| Compound | Symmetry | Method | Density of states at the Fermi energy [per eV per atom] |
|---|---|---|---|
| Ti₃Pd₄P₄ | #6 | r²SCAN | 0.19 |
| PdPt3Te8 | C2/m | r2SCAN+rVV10 | 0.43 |